Simulation summary

We ran DFT (PBEsol) on vanadium incorporated on the indium sublattice in zinc blende InAs (neutral defect with 2 unpaired electrons) and found that its distance from V to As (the 4 nearest As) is 2.46 Å.